First-principles data

crystal & space group & theory & zero-frequency electronic refractive index & clamped-ion dielectric permittivity ε(∞) & RI at 589 nm & long-wavelength birefringence & birefringence (λ = 589 nm) & ν_d \\
\hline
K3 S2 Se2 Ta1 & Fmm2 & r2SCAN+rVV10 shifted to the HSE06 gap & 2.08 & 4.35 & 2.21 & 0.037 & 0.054 & 11 \\